Q: What does PBEsol+SOC give for Y substituting for Sc (site 1 of 4) in Sc9ZrIn2 in P4/mmm (1 in 18)?
A: The average DOS within approximately ±0.4 eV of the Fermi level is 1.366 states/eV per atom.

Task: estimate the DFT-PBEsol result for a neutral sulfur vacancy defect (site 1 of 3) in a sheet of Hf2PtS3Se3 (27-atom cell).
Answer: ionization potential (IP) 5.61 eV

Q: What does OFR2 give for CuZnCr4S8 in I-4m2?
A: The average DOS within approximately ±0.4 eV of the Fermi level is 0.313 states/eV per atom, the spin polarization near the Fermi level is 85.33 % and the maximum atom-resolved spin moment is 2.817 Bohr magnetons.

Task: estimate the r2SCAN+SOC result for a neutral palladium vacancy defect in MgPt6Pd in Fm-3m (32-atom cell, from the pure elements) (remark: doubtful).
Answer: E_f 1.42 eV